The initial uptake of tetrakis(tert-butoxo)hafnium after the inhibitor acetylacetone (enol) (100 Pa; a layer with a one-molecule gap in each cell wherever it stays) on bare Ru(0001) versus amorphous HfO2 with 6.7 OH per nm² (precursor at 10 Pa) was studied in transition-state theory on rev-vdW-DF2//r2SCAN+rVV10 (no better than guessing on published processes) (remark: this method missed its lab check on sticking probabilities; first steps on ideal surfaces, not a film's selectivity; one patch of a glass that a learned potential made; this approach missed its lab check on selectivity; uptake on HfO2 is rough; uptake on Ru(0001) may be too high), where its log10(R_Ru(0001)/R_HfO₂) for uptake at 150 °C equals 20.5 and its log10(R_Ru(0001)/R_HfO₂) for uptake at 250 °C equals 17.1.